DFT results

| compound | space group | system | method | remark | substitution energy [eV] |
|---|---|---|---|---|---|
| ReO3 (rhenium(VI) oxide) | P6322 | vanadium substituting for Re, (0001)-oriented, in-plane biaxial strain of +1.5%, 1 of 6 sites doped | PBEsol | - | -1.45 |
| rock-salt TiN | Fm-3m | B substituting for N, 1 in 16 | PBEsol | - | 2.78 |
| Ta2AlScO8 | Imm2 | P substituting for O (site 1 of 4), 1/24 substitution | SevenNet-0+D3(BJ) (machine-learned potential) | - | 7.63 |
| Os2ThSi2 | I4/mmm | Au substituting for Os, 1/10 substitution | PBEsol | - | 0.55 |
| Zn5MgS3Te3 | Pm | Cu substituting for Zn (site 2 of 5), 1/10 substitution | PBEsol | - | 0.87 |
| 2H-gallium monosulfide | - | Ge substituting for Ga, (0001)-oriented, in-plane biaxial strain of -2.25%, 1 of 16 sites doped | PBE+D3(BJ) | - | 1.84 |
| Ti2Zr2HfN5 | Cm | O substituting for N (next to 1 Hf, 1 Ti and 4 Zr), 1/15 substitution | r2SCAN | - | -1.51 |
| Co6NbTa | P4/mmm | Mo substituting for Ta, 1/4 substitution | PBEsol | - | 0.76 |
| cubic Laves phase CuBe2 | - | Zn substituting for Cu, 1/8 substitution | revPBE | - | 0.24 |
| sphalerite-type cadmium(II) telluride | - | In substituting for Cd, 1/16 substitution | LDA | doubtful: it includes the strain energy of another functional's geometry | 0.94 |
| V5B2Si | Fmmm | Hf substituting for vanadium (3-fold site), 1/20 substitution | r2SCAN+SOC | doubtful: it includes the strain energy of another functional's geometry | 1.04 |
| SnHfO4 | Cmmm | Al substituting for Sn, doped at 1 in 4, biaxially strained by +1.6% in the (100) plane (tetragonal {110}) | PBE | doubtful | -0.59 |
| Ta2HfC3 | C2/m | N substituting for C (site 1 of 2), 1/15 substitution | AM05 | doubtful: it includes the strain energy of another functional's geometry | -1.53 |
| NiPtCo | P3m1 | Al substituting for Pt, 1/9 substitution | SevenNet-0 (machine-learned potential) | - | -2.27 |
| Al2TaTi | Pmmm | Hf substituting for Ta, 1/8 substitution | PBE | doubtful: it includes the strain energy of another functional's geometry | -0.24 |
| double perovskite barium magnesium tungstate | Fm-3m | Ta substituting for W, 1/4 substitution | PET-OMAD-S (machine-learned potential) | - | -1.27 |